Computed values

Q: What does DFT-r2SCAN give for BiCdSbZn2 (P-3m1) ((0001) biaxial strain, ε = -1.5%)?
A: The density of states within about 0.2 eV of the Fermi energy is 0.297 states/eV per atom, the strain-induced change in total energy is 3.743 meV atom⁻¹ and the mean biaxial stress (tension positive) is -1.526 GPa.

Q: What does DFT-PBEsol give for Al4SbSe3 (I4/mmm)?
A: The formation energy per atom is -0.38 eV atom⁻¹.

Q: What does rev-vdW-DF2 give for S8TiVZr2 (P-3m1)?
A: The maximum local spin moment is 1.110 μ_B.

Q: What does DFT-PBEsol give for Hf4N (Cmce) (5 GPa)?
A: The density of states within about 0.2 eV of the Fermi energy is 0.619 states/eV per atom.

Task: estimate the DFT-PBEsol result for Ag4Au4Ge (I4/mmm) (keeping the Au4Ag4Sn lattice).
Answer: calculated VBM–CBM gap 0.00 eV

Task: estimate the rVV10 result for C30H36Br2N2O4 (P-1) (1.5 GPa) (remark: doubtful: the cell isn't fully relaxed).
Answer: electron effective mass 3.05 m_0

Task: estimate the DFT-PBEsol result for α′-Ag3In (Pm-3m) (+3.6% strain along the [111] axis, no transverse cell relaxation).
Answer: density of states within about 0.2 eV of the Fermi energy 0.299 states/eV per atom, Fermi velocity averaged over the Fermi surface 12.25 10⁵ m/s, strain-induced change in total energy 10.82 meV atom⁻¹ and uniaxial stress (tension positive) 4.917 GPa

Task: estimate the BLYP result for BrCl5CrCs2K (I4mm).
Answer: atomic volume 33.1 Å3/atom